monoclinic Nb5Pt6Sn6 (#8)
functional: DFT (PBE)
ρ_calc: 10.55 g/cc
formation energy with respect to competing phases: -4 meV per atom
atomisation energy per atom: 5.62 eV/atom
electronic density of states at the Fermi level N(EF): 0.55 per eV per atom

monoclinic AuIn2 (#11)
functional: r2SCAN meta-GGA
formation energy: -0.20 eV/atom
observed: AuIn2 (Fm-3m): formation enthalpy = -18 kcal/mol (298.15 K)

monoclinic RhRu2Sb3S3 (#7)
functional: DFT (PBE)
ρ_calc: 7.40 g/cc
atomisation energy per atom: 4.50 eV/atom

rhombohedral Pu2Pt3Ga (#166)
functional: DFT (PBE)
calculated VBM–CBM gap: 0.00 eV

Cs2SrSn4 (C2/m)
functional: r2SCAN meta-GGA
ρ_calc: 4.37 g/cc
formation energy with respect to competing phases: 35 meV per atom
atomisation energy per atom: 2.78 eV/atom

cubic NaSbF6 (#225)
functional: r2SCAN meta-GGA
ρ_calc: 2.99 g/cc
formation energy with respect to competing phases: 7 meV per atom
atomisation energy per atom: 3.84 eV/atom

Ca3O(OH)4 (P-3m1)
functional: r²SCAN+rVV10
formation energy: -2.24 eV/atom

hexagonal perovskite RbNiCl3
functional: r²SCAN+rVV10
compression modulus: 24 GPa

tetragonal Cr2HF7 (#109)
functional: r²SCAN+U
atomic volume: 13.2 Å3/atom

tetragonal PbO2 (#137)
functional: DFT (PBE)
magnetic moment per atom: 0.00 μB per atom

rhombohedral Na3GeO3 (#148)
functional: r2SCAN meta-GGA
magnetic moment per atom: 0.00 μB per atom

trigonal Ca(BH4)2 (#152)
functional: HSE06 hybrid DFT
calculated VBM–CBM gap: 7.80 eV

orthorhombic Gd3CuS5 (#36)
functional: DFT (PBE)
magnetic moment per atom: 0.78 μB per atom

monoclinic Ag5Ba2LaS6 (#12)
functional: DFT (PBE)
ρ_calc: 5.59 g/cc
formation energy with respect to competing phases: -12 meV per atom
atomisation energy per atom: 3.87 eV/atom

KSrCl3 (Pnma)
functional: r2SCAN meta-GGA
magnetic moment per atom: 0.00 μB per atom

SrAl2Te4 (I422)
functional: DFT (PBE)
magnetic moment per atom: 0.00 μB per atom

hexagonal TbRu3B2 (#191)
functional: DFT (PBE)
elastic shear modulus: 106.8 GPa
Young's modulus E: 276 GPa

tetragonal NbGa5 (#123)
functional: DFT (PBE)
magnetic moment per atom: 0.00 μB per atom

trigonal LaTiTaO6 (#163)
functional: HSE06 hybrid DFT
atomic volume: 13.5 Å3/atom

tetragonal Ir2FeAl (#123)
functional: r2SCAN meta-GGA
self-consistent r2SCAN anisotropy field: 20.6 T
dimensionless magnetic hardness calculated self-consistently with r²SCAN: 3.28
theoretical limit of the maximum energy product (self-consistent r2SCAN): 183 kJ/m³
magnetization μ_0M (r2SCAN): 0.96 T

Ba2PbTeO6 (R-3)
functional: HSE06 hybrid DFT
calculated smallest direct gap: 4.01 eV

tetragonal HfGeTe (#129)
functional: DFT (PBE)
formation energy: -0.67 eV/atom

tetragonal WMn2Co4Ge (#123)
functional: r2SCAN meta-GGA
formation energy: -0.14 eV/atom

tetragonal Fr2KYCl6 (#87)
functional: r²SCAN0
atomic volume: 35.2 Å3/atom

cubic Cs2MgFe(CN)6 (#225), nonmagnetic calculation
functional: r²SCAN+rVV10
atomic volume: 17.2 Å3/atom

AgPbBr3 (R-3)
functional: r²SCAN+rVV10
formation energy: -0.77 eV/atom

tetragonal HoMn2Si2 (#139)
functional: r2SCAN meta-GGA
formation energy: -0.64 eV/atom

tetragonal Rb2CdF4 (#139)
functional: HSE06 hybrid DFT
calculated VBM–CBM gap: 5.91 eV

orthorhombic YOBr (#63)
functional: r²SCAN+D3
ρ_calc: 4.69 g/cc
formation energy with respect to competing phases: 16 meV per atom

chalcopyrite ZnGeAs2
functional: HSE06 hybrid DFT
calculated VBM–CBM gap: 1.04 eV
observed: band gap = 1.15 eV (chalcopyrite, at Γ)

alpha-La2S3, gap: G0W0, wavelength: 589, thickness: 500
functional: r2SCAN meta-GGA
calculated Kane energy at the minimum direct band gap: 0.00 eV

rhombohedral TlMgF3 (#148)
functional: r²SCANh
atomic volume: 17.9 Å3/atom